Calculated properties

Al2SiTe (I-42d), temperature: 600, bands: hse06, doping: 19
functional: Boltzmann transport with scattering in proportion to the density of states (r²SCAN's bands fitted to HSE06's, with spin-orbit coupling)
Seebeck coefficient with 10¹⁹ electrons per cm³ at 600 K, with scattering in proportion to the density of states: -324 μV/K
Seebeck coefficient with 10¹⁹ holes per cm³ at 600 K, with scattering in proportion to the density of states: 263 μV/K

ZnTiF6 (zinc hexafluorotitanate) (R-3)
functional: DFT (r2SCAN)
bulk modulus: 20 GPa

Mg7SiN6 (Ibam)
functional: hybrid DFT (HSE06)
theoretical least direct gap: 2.97 eV

(010) Sc2NiS surface (Cmcm), treated as non-magnetic
functional: r²SCAN+rVV10
surface energy: 0.75 J/m2

ordered Cd0.25Zn0.75Se (P-43m)
functional: DFT (r2SCAN)
mean energy of the longitudinal polar phonons: 29 meV
electronic permittivity behind the polarons: 6.46
static permittivity behind the polarons: 9.7

Sc5S7 (C2/m), wavelength: 633, thickness: 10
functional: PBEsol, from the optical spectrum
plasma energy of the free electrons: 2.14 eV

ScNi2In2 (P-3m1)
functional: r²SCAN+rVV10, with independent particles
film's extinction coefficient k at 193 nm: 2.11
film's refractive index n at 193 nm: 0.96

LaAuCd (P-62m), (11-21) surface
functional: DFT (PBEsol)
surface energy: 0.96 J/m2